Simulation summary

[TM] orthorhombic Hf2AlSi2 in Immm, neutral silicon vacancy (VSi), cell size N_atoms = 30: density of states within about 0.4 eV of the Fermi level = 0.365 states/eV per atom
[MGGAC] monoclinic TaV2Rh3Ni6 in C2/m: density of states within about 0.4 eV of the Fermi level = 0.828 states/eV per atom
[DFT (PBEsol)] cubic HfZrTa4 in F-43m, vanadium at the hafnium position, substituted fraction x = 1/4: density of states within about 0.4 eV of the Fermi level = 1.671 states/eV per atom, spin polarisation near the Fermi level = -6.90 %, net spin moment of the cell = 2.724 μB, largest spin moment on one atom = 1.200 μB
[r2SCAN meta-GGA] rhombohedral TaNbMo12 in R-3: density of states within about 0.4 eV of the Fermi level = 0.519 states/eV per atom, energy of mixing from NbMo6 and TaMo6 in the R-3 structure = -0.221 meV/atom
[HSE06 hybrid DFT] monoclinic PdNiAu2Sn6 in P21/c: density of states within about 0.4 eV of the Fermi level = 0.334 states/eV per atom
[r2SCAN meta-GGA] tetragonal TaWMoSi6 in I4mm, neutral silicon vacancy (VSi) (next to 1 Mo, 5 Si and 4 W), cell size N_atoms = 36: density of states within about 0.4 eV of the Fermi level = 0.295 states/eV per atom
[HSE06 hybrid DFT] FeMn2S4 in Cm: density of states within about 0.4 eV of the Fermi level = 0.038 states/eV per atom, spin polarisation near the Fermi level = 6.73 %, largest spin moment on one atom = 4.396 μB
[DFT (PBEsol)] RhPd14Ag in Amm2: density of states within about 0.4 eV of the Fermi level = 1.653 states/eV per atom, spin polarisation near the Fermi level = -4.12 %, largest spin moment on one atom = 0.308 μB